Simulation summary

compound  symmetry  system  method  remark  result
cadmium zinc oxide CdZn5O6  P3m1, No. 156  neutral Li(i), 36-site supercell, all Δμ = 0 relative to the elemental phases  optB88-vdW  doubtful: it includes the strain energy of another functional's geometry  E_f -1.58 eV
ordered Mg0.5Zn0.5F2  P-42_1m, No. 113  -  PBE  -  lowest optical phonon frequency at Γ (imaginary shown as negative) 84.64 cm^-1
ordered InTe0.5Se0.5  P3m1, No. 156  2D sheet, 1-layer  SevenNet-0+D3(BJ) (machine-learned potential)  -  cleavage energy 0.32 J/m²
Ti2WMoSi4  Pmm2  -  vdW-DF-C09  -  DOS within ~0.4 eV of EF 0.444 states/eV per atom
TaAl  Cmmm  (010) surface, 10.5 Å film  PBE  -  mean nearest-neighbour distance 2.788 Å; slab thickness between the outermost nuclei 8.395 Å; shortest interatomic distance 2.747 Å
cubic ruthenium ditelluride  -  (001)-oriented surface, 6.4-Å-thick slab  PBEsol  -  surface energy per unit area 1.01 J/m²
ordered Sr0.5Ca0.5  P4/mmm, No. 123  (110)-oriented surface, 11.5-Å-thick slab  PET-OMat-S (machine-learned potential)  -  surface energy per unit area 0.33 J/m²
HfTiGe2O8  Immm, No. 71  -  PET-OMat-S (machine-learned potential)  -  enthalpy of mixing ΔH_mix from the Cmmm end members HfGeO4 and TiGeO4 3.722 meV atom⁻¹
ordered Ta0.5Nb0.5W  C2/c, No. 15  -  PBE  -  shortest interatomic distance 2.792 Å
PbCdSTe  R3m  (11-20) surface, 6.4 Å film  PBE  -  surface energy per unit area 0.13 J/m²
Hf2ZrS2Se4  Cm, No. 8  -  optB88-vdW  doubtful  conduction-band effective mass 0.53 m_0
sodium chromium selenide NaCrSe2  R-3m, No. 166  (11-20)-oriented surface, 7.6-Å-thick slab  PBE  -  mean nearest-neighbour distance 2.574 Å; slab thickness between the outermost nuclei 5.829 Å; shortest interatomic distance 2.418 Å
Ca2CdC3N6  C2/m  -  PBEsol  -  calculated E_gap 2.93 eV
intermetallic CoNiAl2  P2/m, No. 10  -  LDA  -  DOS within ~0.4 eV of EF 0.814 states/eV per atom; spin polarization near the Fermi level -17.98 %; highest spin magnetic moment among all atomic sites 0.378 μ_B
Ti2PBr  P-6m2, No. 187  (11-20)-oriented surface, 5.1-Å-thick slab  PBE  -  surface energy per unit area 0.80 J/m²
ordered W0.25Mo0.75N  P-3m1, No. 164  -  r2SCAN  doubtful: the average over energy may be far from the value at the Fermi level itself, and can even change the other way  DOS within ~0.4 eV of EF 0.384 states/eV per atom